Calculated properties

formula & space group & case & method & result \\
\hline
CrPO₅ & Cc, #9 & W at the Cr position (WCr), on 1 of 4 sublattice sites & PBEsol & computed E_LUMO − E_HOMO 0.052 eV \\
chalcopyrite AgInTe₂ & - & Fe at the Ag position (FeAg), on 1 of 8 sublattice sites & HSE06 & computed E_LUMO − E_HOMO 0.473 eV; total magnetic moment per cell 3 Bohr magnetons; maximum local spin moment 2.936 Bohr magnetons \\
MgS & P4₂/mnm, #136 & P at the S position (PS), on 1 of 16 sublattice sites & LMBJ & computed E_LUMO − E_HOMO 2.230 eV \\
Ba₃CrO₅ & I4/mcm, #140 & neutral Ba vacancy (VBa) (8-fold site), 36-atom supercell & PBE0 & computed E_LUMO − E_HOMO 1.911 eV; total magnetic moment per cell 6 Bohr magnetons; maximum local spin moment 1.588 Bohr magnetons \\
TaNb₃P₄ & Cm, #8 & neutral Nb vacancy (VNb) (site 1 of 3), 24-atom supercell & r²SCAN & computed E_LUMO − E_HOMO 0.000 eV \\
NbAs₂ & C2/m, #12 & - & HISS+SOC & computed E_LUMO − E_HOMO 0.020 eV \\
Ti4AlN3 & P63/mmc & As substituting for Al, 12.5% As & HSE06 & computed E_LUMO − E_HOMO 0.000 eV \\
PdSe₆Cl₂ & P2₁/c, #14 & Te at the Cl position (TeCl), dopant: Te, 12.5% & HISS & computed E_LUMO − E_HOMO 1.092 eV; total magnetic moment per cell 1 Bohr magnetons; maximum local spin moment 0.395 Bohr magnetons \\
BaAg₂SiSe₄ & I-42m, #121 & Cd at the Ag position (CdAg), dopant: Cd, 12.5% & LDA & computed E_LUMO − E_HOMO 0.000 eV \\
Pb2Sn2Se3Te & Pmmm & neutral Te vacancy, 32-atom cell & HSE06 & computed E_LUMO − E_HOMO 0.000 eV \\
AlB5P5As & Pm & neutral P vacancy (site 2 of 5), 24-atom cell & GFN1-xTB (tight binding) & computed E_LUMO − E_HOMO 0.000 eV \\
CuInCl₄ & I-4, #82 & - & HSE06 & computed E_LUMO − E_HOMO 2.929 eV \\
rhombohedral LaAlO₃ & R-3c, #167 & Mo at the Al position (MoAl), on 1 of 8 sublattice sites & BLYP+U & computed E_LUMO − E_HOMO 2.623 eV \\
CdInAlSe₄ & I-4, #82 & P at the Se position (PSe), on 1 of 20 sublattice sites & PBEsol & computed E_LUMO − E_HOMO 0.503 eV \\
PdSe2 & Pbca & - & vdW-DF2 & computed E_LUMO − E_HOMO 0.000 eV \\
Hg5S2Te3 & I-4m2 & As substituting for S, 1 in 10 & optB86b-vdW & computed E_LUMO − E_HOMO 0.000 eV \\